Crystal	Case	Functional	Remark	Result
interstitial C at the asymmetric 64° grain boundary (8 -9 1 12)/(3 2 -5 -18) in hcp Ru	site ranked 101 of 106 from the most stable by a learned potential, 0.8 solute atoms per nm²	LAK + Landauer transport	the same calculation in r2SCAN missed its lab check on pure metals' clean boundaries	change in specific resistance relative to the clean grain boundary 0.062 fΩ m²; RA 0.760 fΩ m²; average reflection probability R for electrons incident from the (8 -9 1 12) grain 55.9 %; average reflection probability R for electrons incident from the (3 2 -5 -18) grain 57.8 %; G/A (Landauer) 0.7476 ×10¹⁵ S/m²
W at the symmetric Σ11 (113)[1-10] tilt GB in face-centered cubic Rh	taking the place of rhodium atoms, 1.19 solute atoms per square nanometre	PBEsol + Landauer transport	the same calculation in r2SCAN missed its lab check on pure metals' clean boundaries; the solute hardly binds there; the solute's site lies off the boundary plane; may not be converged	change in specific resistance relative to the clean grain boundary 0.052 fΩ m²; RA 0.254 fΩ m²; average probability of electron reflection 37.3 %; G/A (Landauer) 1.472 ×10¹⁵ S/m²
Mg-for-Si substitution at the (011) twin boundary of C54-TiSi2	coverage of 3.53 solute atoms per nm², with c the longest axis and a the shortest	PBEsol + Landauer transport	the same calculation in r2SCAN missed its lab check on pure metals' clean boundaries; the solute hardly binds there; the solute's site lies off the boundary plane; may not be converged	change in specific resistance relative to the clean grain boundary 0.822 fΩ m²; RA 1.61 fΩ m²; average probability of electron reflection 49.5 %; G/A (Landauer) 0.3084 ×10¹⁵ S/m²
titanium at a Σ7 (321)[-111] symmetrical tilt grain boundary in body-centered cubic molybdenum	taking the place of molybdenum atoms, 1.08 solute atoms per square nanometre	LAK + Landauer transport	the same calculation in r2SCAN missed its lab check on pure metals' clean boundaries; the solute hardly binds there; the solute's site lies off the boundary plane; may not be converged	change in specific resistance relative to the clean grain boundary 0.057 fΩ m²; RA 0.859 fΩ m²; average probability of electron reflection 49.6 %; G/A (Landauer) 0.5777 ×10¹⁵ S/m²
interstitial O impurity at an asymmetric Σ27 grain boundary in fcc Cu, (1 -4 1)/(-11 -4 5), misorientation 35.4°	site ranked 65 of 91 by stability with a machine-learned interatomic potential (1 = most stable), 1.23 solute atoms/nm²	PBEsol + Landauer transport	the same calculation in r2SCAN missed its lab check on pure metals' clean boundaries	change in specific resistance relative to the clean grain boundary 0.14 fΩ m²; RA 0.308 fΩ m²; average probability of electron reflection 25.9 %; G/A (Landauer) 0.8402 ×10¹⁵ S/m²
Σ9(221)[1-10] STGB in CsCl-type RuAl with Al substituted for Ru	1.25 solute atoms/nm²	PBEsol + Landauer transport	the same calculation in r2SCAN missed its lab check on pure metals' clean boundaries; may not be converged	change in specific resistance relative to the clean grain boundary 0.246 fΩ m²; RA 1.07 fΩ m²; average probability of electron reflection 59.5 %; G/A (Landauer) 0.5583 ×10¹⁵ S/m²
Co on the Al site at the Σ3 (112)[1-10] symmetric tilt grain boundary of CsCl-type NiAl	2.49 solute atoms/nm²	r2SCAN + Landauer transport	this method missed its lab check on pure metals' clean boundaries; the functionals differ widely on the added resistance; what a magnetic solute adds depends strongly on the functional; may not be converged	change in specific resistance relative to the clean grain boundary 0.097 fΩ m²; RA 0.388 fΩ m²; average probability of electron reflection 28.9 %; G/A (Landauer) 0.7445 ×10¹⁵ S/m²
H at the asymmetric 31° grain boundary (-5 -3 4)/(-3 2 1) in θ-CuAl2	lowest-lying configuration found, 3.63 solute atoms nm⁻²	LAK + Landauer transport	the same calculation in r2SCAN missed its lab check on pure metals' clean boundaries	change in specific resistance relative to the clean grain boundary 0.193 fΩ m²; RA 1.23 fΩ m²; average reflection probability R for electrons incident from the (-5 -3 4) grain 54.0 %; average reflection probability R for electrons incident from the (-3 2 1) grain 52.6 %; G/A (Landauer) 0.4341 ×10¹⁵ S/m²
interstitial F at the Σ3 (112)[1-10] symmetric tilt grain boundary in fluorite CoSi2	0.96 solute atoms/nm²	LAK + Landauer transport	the same calculation in r2SCAN missed its lab check on pure metals' clean boundaries; may not be converged	change in specific resistance relative to the clean grain boundary 0.11 fΩ m²; RA 1.91 fΩ m²; average probability of electron reflection 60.7 %; G/A (Landauer) 0.3171 ×10¹⁵ S/m²
P substituting for Sc at the Σ3 (112)[1-10] symmetric tilt grain boundary in L12 Al3Sc	1.22 solute atoms/nm²	r2SCAN + Landauer transport	this method missed its lab check on pure metals' clean boundaries; may not be converged	change in specific resistance relative to the clean grain boundary 0.010 fΩ m²; RA 1.79 fΩ m²; average probability of electron reflection 50.1 %; G/A (Landauer) 0.2803 ×10¹⁵ S/m²
S at the Σ3 (111)[1-10] symmetric tilt grain boundary (coherent twin) in fcc Ir	substituting for Ir, 1.3 solute atoms per nm²	LAK + Landauer transport	the same calculation in r2SCAN missed its lab check on pure metals' clean boundaries; may not be converged	change in specific resistance relative to the clean grain boundary 0.121 fΩ m²; RA 0.221 fΩ m²; average probability of electron reflection 29.1 %; G/A (Landauer) 1.318 ×10¹⁵ S/m²
Mn substituting for Si at the (112)[1-10] symmetric tilt grain boundary in C11b MoSi2	1.22 solute atoms per nm²	r2SCAN + Landauer transport	this method missed its lab check on pure metals' clean boundaries; the functionals differ widely on the added resistance; what a magnetic solute adds depends strongly on the functional; the functionals differ on the solute's moment; may not be converged; sensitive to the cell, as the crystal has few channels	change in specific resistance relative to the clean grain boundary 10.6 fΩ m²; RA 25.5 fΩ m²; average probability of electron reflection 76.8 %; G/A (Landauer) 0.03014 ×10¹⁵ S/m²
Ni at the symmetric Σ3 (111)[1-10] tilt GB in body-centered cubic W	interstitial site, solute coverage 5.75 atoms/nm²	PBEsol + Landauer transport	the same calculation in r2SCAN missed its lab check on pure metals' clean boundaries; may not be converged	change in specific resistance relative to the clean grain boundary -0.48 fΩ m²; RA 0.932 fΩ m²; average probability of electron reflection 46.4 %; G/A (Landauer) 0.4978 ×10¹⁵ S/m²